DFT results

We ran GGA-PBE on the V<sub>As</sub><sup>0</sup> defect (site 3 of 6) in In<sub>5</sub>AlAs<sub>6</sub> (indium aluminum arsenide) (space group P3m1, no. 156) (36-atom supercell) and found that its maximum local spin moment is 0.177 μB. We ran GGA-PBE on In<sub>5</sub>GaPAs<sub>5</sub> (space group Cm, no. 8) and found that its calculated bandgap is 0.00 eV.